{"compound": "MoO2Cl2* → MoOCl2* + O* on Mo(110) precovered with 10.7 H/nm²", "system": "slab cell with a surface area of 1.12 nm²", "method": "harmonic transition-state theory on r2SCAN+rVV10//rev-vdW-DF2", "remark": "the same calculation in rev-vdW-DF2 missed its lab check on clean surfaces' barriers; the layer rearranges into a higher form than its reference, and a lower one may exist; may be too fast, as any rise to the separated fragments isn't counted", "log10 of the reactive sticking probability at 300 °C, assuming no blocking by the layer": 0.0}